Computed values

compound & space group & case & theory & remark & result \\
\hline
Be4ReGa & F-43m & - & DFT (PBEsol) & - & E_form -0.05 eV atom⁻¹ \\
Li3AgF4 & R-3m, no. 166 & - & SevenNet-l3i5+D3(BJ) (machine-learned potential) & without LO-TO splitting & highest optical phonon frequency at Γ 554 cm^-1 \\
Cr3Co3Ir2 & P-6m2, no. 187 & +0.8% biaxial strain parallel to (0001) & DFT (PBE) & - & density of states within about 0.2 eV of the Fermi energy 1.045 states/eV per atom \\
Cu2Al3 & P-3m1, no. 164 & - & PET-OMat-S (machine-learned potential) & - & atomic volume 14.9 Å³/atom \\
Cu3In3N2Bi2 & P4mm, no. 99 & - & DFT (PBE) & - & density of states within about 0.2 eV of the Fermi energy 0.448 states/eV per atom \\
GaAlAsSb & P3m1, no. 156 & -1% biaxial strain parallel to (0001) & PET-MAD-S 1.6 (machine-learned potential) & without LO-TO splitting & highest optical phonon frequency at Γ 360 cm^-1 \\
BaSrTi2O6 & P4mm, no. 99 & +1.6% biaxial strain parallel to (001) & r2SCAN meta-GGA & - & E_strain 6.275 meV/atom; half-trace of the in-plane stress tensor (compression negative) 4.985 GPa \\
Sr2Mn2ZnAs3 & I4mm, no. 107 & - & DFT (PBEsol) & not the ground state & E_form -0.31 eV atom⁻¹ \\